First-principles data

When Cr2AlN (P63/mmc) is calculated with AM05, the magnetic moment is 0.6 Bohr magnetons per atom.